Simulation summary

Formula; System; Functional; Remark; net magnetic moment (spin only) in charge state +1 [Bohr magnetons]; Shortest bond length of the Si atom, to O, charge state +1 [Å]; Q(Si) from IAO analysis, charge state +1 [e]
a Si dangling bond (backed by two C and one O) near the interface of SiO2 on 3C-SiC(001); 0.8 Å into the 3C-SiC from interface 1; HSE; one site in one model; 0.00; 1.576; 1.42